DFT results

r2SCAN meta-GGA predicts that the (10-2) surface of Zn3Al2S6 in C2 has a surface energy of 0.62 J/m². r2SCAN+rVV10 gives C2/m Gd3BiO3(20-1) on I4/mcm BaTe2(101) a work of separation of 1.61 J/m², a shortest distance across of 2.89 Å and an interface dipole of 0.243 eV. r2SCAN+rVV10 with HSE06 band edges predicts that hexagonal MoS2(0001) covered by rhombohedral Sb2Te2Se(0001) has a valence offset (film less substrate) of 0.855 eV and a conduction offset (film less substrate) of -0.385 eV. r2SCAN+rVV10 gives an orthorhombic TiP2S6(110)/hexagonal CaIn2P2(0001) stack a work of separation of 0.863 J/m², a shortest distance across of 2.50 Å and an interface dipole of 0.777 eV.